Computed values

crystal  case  method  remark  energy of the heaped or upright form relative to the flat-lying form [eV]
4-atom Mn nucleus on a Rh(111) substrate  unreacted with the surface  RPBE  the same calculation in r2SCAN+rVV10 missed its lab check  1.67